Calculated properties

Within ωB97M-V/SMD//B3LYP-D4, the NH3-assisted aqueous reaction Si(NH2)3-OSiH3 + H2O (Si–O cleavage, Si oxynitride cluster model) (extra explicit waters: 3, etchant: 1 M, mechanism: associative) (remark: this method missed its lab check) is found to have an electronic energy of the pre-reaction complex with respect to the separated reactants of -43.2 kJ/mol, an E_elec rel. to isolated reactants (TS1, Si-O formation/H transfer) of -16.2 kJ/mol, an electronic energy ΔE of the first intermediate (an adduct) with the separated reactants as zero of -30.8 kJ/mol, a ΔE(TS2, H transfer) relative to separated reactants of -19.4 kJ/mol, a ΔE_elec of INT2 (adduct) vs. separated reactants of -81.0 kJ/mol and an electronic energy ΔE of the third TS (rupture of the Si–O bond) measured from the isolated reactants of -8.6 kJ/mol.
Within ωB97M-V/SMD//B3LYP-D4, the aqueous cleavage of the Ta-O bond of TaO(OH)2-OTaO(OH)2 (a cluster model of Ta2O5) by acid hydrolysis with H3O⁺ (3 further explicit waters, etchant at 1 mol/L, hydrolysis) (remark: this method missed its lab check; includes the metal's uptake of water; the metal may hold too few waters; forms with a further bridge, which can be much lower, were left out) is found to have an electronic energy of the pre-reaction complex with respect to the separated reactants of -175.8 kJ/mol, a ΔE_elec(TS, Ta–O cleavage) vs. separated reactants of -108.1 kJ/mol and a product complex (PC) electronic energy relative to infinitely separated reactants of -119.4 kJ/mol.
Si–N bond cleavage in Si(NHSiH3)2(NH2)-NHSiH3 (a silicon nitride cluster model) by HF2⁻ with NH4⁺ in aqueous solution (associative mechanism, 3 additional explicit waters, preformed etchant complex at 1 mol/L) was studied in ωB97M-V/SMD//B3LYP-D4 (remark: this method missed its lab check), where its electronic energy of the pre-reaction complex with respect to the separated reactants equals -62.5 kJ/mol, its electronic energy ΔE of the first TS (formation of the silicon-fluorine bond) with the isolated reactants as zero equals -52.0 kJ/mol, its electronic energy ΔE of the first intermediate (an adduct) with the separated reactants as zero equals -114.0 kJ/mol, its ΔE(TS2, H transfer) relative to separated reactants equals -75.0 kJ/mol, its ΔE_elec of INT2 (adduct) vs. separated reactants equals -82.5 kJ/mol and its electronic energy of the third saddle point (H transfer) relative to the separated-reactant limit equals -58.2 kJ/mol.
Within ωB97M-V/SMD//B3LYP-D4, the aqueous SiF3-CH2CH2SiH3 + H3O⁺ acid hydrolysis reaction (Si–C cleavage, cluster model of SiC or SiCO) (extra explicit waters: 3, etchant: 1 M, mechanism: associative) (remark: this method missed its lab check; probably too high, as the hydronium must stay beside the bond) is found to have an electronic energy of the pre-reaction complex with respect to the separated reactants of -19.3 kJ/mol, an electronic energy ΔE of the first TS (formation of the silicon-oxygen bond) with the isolated reactants as zero of -5.6 kJ/mol, an electronic energy change on forming the intermediate adduct from the isolated reactants of -9.6 kJ/mol, an electronic energy of the second transition state relative to the separated reactants (Si-O forms, Si-C breaks and 2 H transfers) of 115.6 kJ/mol and a product complex (PC) electronic energy relative to infinitely separated reactants of -93.8 kJ/mol.
Within ωB97M-V/SMD//B3LYP-D4, aqueous-phase rupture of the Ge–Si linkage in GeH(SiH3)(OH)-SiH3, a cluster mimicking SiGe, by HF2⁻ in the presence of NH4⁺ (explicit solvation by 3 extra waters, 1 molar etchant in preassociated form, direct channel, not via an adduct) (remark: this method missed its lab check) is found to have an electronic energy of the pre-reaction complex with respect to the separated reactants of -31.8 kJ/mol, a ΔE_elec of the TS relative to the reactant asymptote, Ge-F forms, Ge-Si breaks, 2 H transfers of 102.1 kJ/mol and a product complex (PC) electronic energy relative to infinitely separated reactants of -71.2 kJ/mol.
Within ωB97M-V/SMD//B3LYP-D4, the aqueous oxidation of the Si-As bond of SiH2(OH)-AsH2 (a cluster model of arsenic-doped silicon) by ClO⁻ (3 further explicit waters, etchant at 1 mol/L, one-step oxidation) (remark: this method missed its lab check) is found to have an electronic energy of the pre-reaction complex with respect to the separated reactants of -40.1 kJ/mol, an electronic energy of the transition state relative to the separated reactants (Si-O forms, As-O forms, Si-As breaks and O-Cl breaks) of -34.0 kJ/mol and a product complex (PC) electronic energy relative to infinitely separated reactants of -427.5 kJ/mol.
Within ωB97M-V/SMD//B3LYP-D4, the aqueous cleavage of the Si-N bond of Si(OSi(OH)3)(OH)2-NHSiH3 (a cluster model of nitride with silica on it) by H2PO4⁻ (3 further explicit waters, etchant at 1 mol/L, associative path) (remark: this method missed its lab check) is found to have an electronic energy of the pre-reaction complex with respect to the separated reactants of -82.1 kJ/mol, an electronic energy ΔE of the first TS (formation of the silicon-oxygen bond) with the isolated reactants as zero of -47.0 kJ/mol, an electronic energy change on forming the intermediate adduct from the isolated reactants of -99.5 kJ/mol, an electronic energy ΔE of the second TS (rupture of the Si–N bond) measured from the separated reactants of -79.1 kJ/mol and a product complex (PC) electronic energy relative to infinitely separated reactants of -116.1 kJ/mol.
splitting of Si(OH)3–CH3 (a cluster mimicking low-k organosilica) at the Si–C bond by OH⁻ under aqueous conditions (no added explicit water, 1 mol L⁻¹ etchant, associative reaction path) was studied in ωB97M-V/SMD//B3LYP-D4 (remark: this method missed its lab check; with so few waters the separated reactants lie too high, so the etchant seems too reactive), where its electronic energy of the pre-reaction complex with respect to the separated reactants equals -75.7 kJ/mol, its electronic energy ΔE of the first TS (formation of the silicon-oxygen bond) with the isolated reactants as zero equals -26.8 kJ/mol, its electronic energy change on forming the intermediate adduct from the isolated reactants equals -56.8 kJ/mol, its relative electronic energy of transition state 2 (Si-C scission and H transfer, separated reactants as zero) equals 36.6 kJ/mol and its product complex (PC) electronic energy relative to infinitely separated reactants equals -157.4 kJ/mol.
Within ωB97M-V/SMD//B3LYP-D4, Si-C bond rupture in the Si(OH)3-CH2F model cluster by OH⁻(aq), representing a pristine or plasma-processed low-k film (extra explicit waters: 3, etchant: 1 M, mechanism: associative) (remark: this method missed its lab check) is found to have an electronic energy of the pre-reaction complex with respect to the separated reactants of -86.1 kJ/mol, an electronic energy ΔE of the first TS (formation of the silicon-oxygen bond) with the isolated reactants as zero of -40.8 kJ/mol, an electronic energy change on forming the intermediate adduct from the isolated reactants of -77.6 kJ/mol, a relative electronic energy of transition state 2 (Si-C scission and H transfer, separated reactants as zero) of 9.2 kJ/mol and a product complex (PC) electronic energy relative to infinitely separated reactants of -187.9 kJ/mol.
In-N bond oxidation in an aqueous medium with H2O2 as the oxidizing agent (InN represented by an InCl2(H2O)-NH2 cluster) (explicit solvation by 3 extra waters, 1 molar etchant, oxidation in more than one elementary step) was studied in ωB97M-V/SMD//B3LYP-D4 (remark: this method missed its lab check; includes the metal's uptake of water; the metal may hold too few waters), where its electronic energy of the pre-reaction complex with respect to the separated reactants equals -79.4 kJ/mol and its E_elec rel. to isolated reactants (TS1, In-O formation/H transfer) equals -25.5 kJ/mol.
the aqueous cleavage of the Sn-O bond of SnF3-OSi(OH)3 (a cluster model of a silicate of Sn) by OH⁻ (3 further explicit waters, etchant at 1 mol/L, hydrolysis) was studied in ωB97M-V/SMD//B3LYP-D4 (remark: this method missed its lab check; includes the metal's uptake of water; the metal may hold too few waters; forms with a further bridge, which can be much lower, were left out), where its electronic energy of the pre-reaction complex with respect to the separated reactants equals -297.9 kJ/mol, its ΔE_elec(TS, Sn–O cleavage) vs. separated reactants equals -242.2 kJ/mol and its product complex (PC) electronic energy relative to infinitely separated reactants equals -280.7 kJ/mol.
the aqueous-phase oxidation of Si(GeH3)2(OH)-GeH3 at its Si-Ge bond by a peracetic acid/HF mixture (SiGe cluster model) (3 additional explicit water molecules, 1 M preassociated etchant, stepwise oxidation) was studied in ωB97M-V/SMD//B3LYP-D4 (remark: this method missed its lab check), where its electronic energy of the pre-reaction complex with respect to the separated reactants equals -44.2 kJ/mol, its E_elec rel. to isolated reactants (TS1, Si-O formation/H transfer) equals 13.3 kJ/mol, its electronic energy change on forming the intermediate adduct from the isolated reactants equals 11.0 kJ/mol, its electronic energy of the second transition state relative to the separated reactants (Ge-O forms, Si-Ge breaks, O-O breaks and 2 H transfers) equals 25.5 kJ/mol and its product complex (PC) electronic energy relative to infinitely separated reactants equals -503.4 kJ/mol.
Within ωB97M-V/SMD//B3LYP-D4, the aqueous cleavage of the Si-N bond of Si(SiH3)3-NHSiH3 (a cluster model of silicon-rich nitride) by HF with H3O⁺ (associative mechanism, 3 additional explicit waters, preformed etchant complex at 1 mol/L) (remark: this method missed its lab check) is found to have an electronic energy of the pre-reaction complex with respect to the separated reactants of -51.9 kJ/mol, an electronic energy of TS1 (Si–F bond formation and 2 H transfers) relative to the separated reactants of -51.8 kJ/mol, an electronic energy change on forming the intermediate adduct from the isolated reactants of -76.5 kJ/mol and a product complex (PC) electronic energy relative to infinitely separated reactants of -112.7 kJ/mol.
the reaction in water of the HF2⁻ anion with the silicon nitride model compound Si(OH)3-NHSiH3 to break the Si–N bond (extra explicit waters: 6, etchant: 1 M, mechanism: associative) was studied in ωB97M-V/SMD//B3LYP-D4 (remark: this method missed its lab check), where its electronic energy of the pre-reaction complex with respect to the separated reactants equals -49.4 kJ/mol, its electronic energy ΔE of the first TS (formation of the silicon-fluorine bond) with the isolated reactants as zero equals -19.1 kJ/mol, its electronic energy change on forming the intermediate adduct from the isolated reactants equals -75.4 kJ/mol, its electronic energy ΔE of the second TS (rupture of the Si–N bond) measured from the separated reactants equals -53.7 kJ/mol and its product complex (PC) electronic energy relative to infinitely separated reactants equals -82.3 kJ/mol.
Within ωB97M-V/SMD//B3LYP-D4, HF2⁻/NH4⁺ attack on the Si–N bond of Si(OSiH3)(NH2)2–NHSiH3 (SiON cluster model) in water (associative mechanism, 3 additional explicit waters, preformed etchant complex at 1 mol/L) (remark: this method missed its lab check) is found to have an electronic energy of the pre-reaction complex with respect to the separated reactants of -53.8 kJ/mol, an electronic energy ΔE of the first TS (formation of the silicon-fluorine bond) with the isolated reactants as zero of -47.9 kJ/mol, an electronic energy ΔE of the first intermediate (an adduct) with the separated reactants as zero of -115.1 kJ/mol, a TS2 electronic energy (2 × H transfer, vs. free reactants) of -70.0 kJ/mol, a ΔE_elec of INT2 (adduct) vs. separated reactants of -95.4 kJ/mol and a ΔE‡_elec (separated reactants → TS3, Si–F bond formation) of -80.4 kJ/mol.
the aqueous oxidation of the Si-Si bond of Si(OH)3-SiH2BH3⁻ (a cluster model of boron-doped silicon) by H2O2 (3 extra explicit waters, c(etchant) = 1 mol/L, oxidation in one step) was studied in ωB97M-V/SMD//B3LYP-D4 (remark: this method missed its lab check), where its electronic energy of the pre-reaction complex with respect to the separated reactants equals -49.9 kJ/mol, its electronic energy of the transition state relative to the separated reactants (2 Si-O bonds form, Si-Si breaks, O-O breaks and 3 H transfers) equals 52.2 kJ/mol and its product complex (PC) electronic energy relative to infinitely separated reactants equals -602.8 kJ/mol.